Computed values

N(i) in cubic C (carbon) (space group Fd-3m) (charge state -1) was studied in r2SCAN + T-matrix (remark: not checked against measurements), where its frequency of the lowest phonon-scattering resonance, sharp or broad, determined from scattering phase shifts equals 10 THz.
Within r2SCAN+rVV10, the band of the Si-O stretch of O bonded to Hf and Si (mixed with the Hf-O stretch of O bonded to Hf and Si; one mode per cell) at the reacting site after the step O-HfCl3* + tBuOH → O-HfCl2(OtBu)* + HCl (earlier: HfCl4 binds at O-H and loses Cl as HCl) on α-cristobalite SiO2(101) with 4.9 single silanols per nm² (1.6 nm² cell) (remark: not checked against measurements; the product may have lower forms) is found to have an IR intensity per cell with the field normal to the surface of 150 km/mol.
Mn diffusion in bulk Ru was studied in RPBE (remark: the same calculation in r2SCAN missed its lab check), where its relative energy of substitutional Mn, referenced to the most stable Mn state there equals 0.00 eV and its energy of the Mn–vacancy complex on Ru sites above the most stable Mn configuration there equals 2.66 eV.
Within ωB97M-V/SMD//B3LYP-D4, the aqueous oxidation of the Si-Si bond of SiH(OH)2-SiH3 (a cluster model of silicon) by H2O2 with HCl (3 further explicit waters, etchant at 1 mol/L, its parts already together, multistep oxidation) (remark: this method missed its lab check) is found to have a gas-phase electronic contribution to the activation free energy at 25 °C of 42.0 kJ/mol, a solvation part of ΔG_act (continuum model, T = 25 °C) of -4.0 kJ/mol, a ΔZPE‡ at 25 °C of 1.9 kJ/mol, a ΔH‡_thermal (25 °C, excl. ZPE) of -1.6 kJ/mol and an entropic component of the activation free energy (−TΔS, 25 °C) of 55.1 kJ/mol.
Within binary-encounter-Bethe (BEB) theory on G0W0 levels//ωB97X-D3(BJ), gaseous Mo(C6H6) (name: (benzene)molybdenum) (remark: not checked against measurements) is found to have an electron-impact total ionization cross section (TICS) at 50 eV of 24.3 Å², an electron-impact total ionization cross section (TICS) at 70 eV of 24.7 Å², an electron-impact total ionization cross section (TICS) at 100 eV of 23.4 Å², an electron-impact total ionization cross section (TICS) at 200 eV of 18.0 Å², an electron-impact total ionization cross section (TICS) at 500 eV of 10.3 Å² and an electron-impact total ionization cross section (TICS) at 1000 eV of 6.20 Å².
Within r2SCAN on HSE06 geometries, Cd(Ga) in wurtzite gallium nitride (charge 0, spin 1/2, about Cs symmetry, nucleus: Cd with 4 N at 2.14 to 2.26 Å, part of the defect, 2.26 Å from the atom with the most spin) is found to have a Voronoi atomic spin population ρ of 0.033 electrons.
Within HSE06 ΔSCF on r2SCAN+rVV10 geometries, an F atom (bonded to C; F-C 1.36 Å; one of 4 alike) of intact adsorbed hexafluorobutadiene on bare monoclinic HfO2(-111) (coverage 0.76 per nm²) (remark: not checked against measurements; at best metastable, as a reacted form is lower) is found to have an EB(F 1s) minus mean EB of the 4 F bonded to C in gaseous C4F6 of -2.16 eV.
Within r2SCAN on r2SCAN+rVV10 geometries, a C atom (in C2H5; bonded to 3 H and C; one of 2 alike) of the adsorbed product of the step ZnEt* → Zn* + Et* (earlier: ZnEt2 dissociates at its bond to Et) on bare TiN(100) (coverage 0.86 per nm²) (remark: the product may have lower forms) is found to have a Bader charge on C in the ground state of 0.15 e, a Bader charge on C in the core-hole state, including the charge of the hole of -1.09 e, an extra electrons in the adsorbate's Bader volumes with the core hole relative to the ground state (overestimate of charge transfer) of 0.50 and a spread of the C 1s initial-state shifts across like atoms (highest minus lowest) of 0.06 eV.
Within HSE06 hybrid DFT, Ga on As's site near the interface of pseudomorphic In0.5Ga0.5As on InP(001) (9.6 Å into the In0.5Ga0.5As from interface 2, at a site bonded to 2 Ga + 2 In) (remark: one site in one model; this method missed its lab check) is found to have a vertical charge transition level above the In0.5Ga0.5As VBM (charge 0 → -1) of 0.72 eV, a Franck-Condon relaxation energy in charge state -1 after the vertical transition from 0 of 0.26 eV, a vertical charge transition level above the In0.5Ga0.5As VBM (charge -1 → 0) of 0.24 eV, a Franck-Condon relaxation energy in charge state 0 after the vertical transition from -1 of 0.22 eV and a mass-weighted structural difference between the equilibrium geometries in charge states 0 and -1 of 5.3 amu^½ Å.
Within HSE06 hybrid DFT, the (Hf(Al)–Li(Al)) defect complex in wurtzite aluminum nitride (space group P63mc) (lowest-energy configuration for each charge state) (remark: not checked against measurements) is found to have a P_min (q = 0), lowest principal value of the elastic dipole tensor Pij (P > 0 for expansion) of 7.1 eV, a P2 (q = 0), elastic dipole tensor eigenvalue with P1 ≤ P2 ≤ P3 (positive for expansion) of 17.0 eV and a largest principal value of the elastic dipole tensor in charge state 0 (positive for lattice expansion) of 18.7 eV.
Within r2SCAN with a full core hole, an O atom (neighbours Zn at 1.92 Å (which has 4 O), Zn at 1.98 Å (4 O), Zn at 1.98 Å (4 O), Zn at 1.99 Å (4 O)) in indium zinc oxide (amorphous, 1 In per 2 Zn) (defect-free cell from quench 7, reconstructed into a lower-energy geometry, 1 eV spectral smearing, energy scale anchored to the experimental peak of ZnO) (remark: not checked against measurements; a learned potential made the glass) is found to have an O K-edge absorption cross section at the 1st of 3 peaks of 1.36 Mb, a maximum cross-section σ_max of O K-edge absorption peak 2 of 3 of 0.57 Mb and a photoabsorption cross-section σ at the 3rd of 3 O K-edge peaks of 0.47 Mb.
the reaction Mo((CH3)3CN)2(N(CH3)2)2* → Mo(CH3C(CH2)(CH3)N)((CH3)3CN)(N(CH3)2)2* + H* on Si-terminated tetragonal MoSi2(112) precovered with 19.4 Mo per nm² (1.65 nm² cell) was studied in r2SCAN+rVV10//rev-vdW-DF2 (remark: the same calculation in rev-vdW-DF2 missed its lab check on clean surfaces' barriers; an adsorbed state may be short-lived), where its barrier height from the adsorbed reactant to the transition state equals 0.64 eV.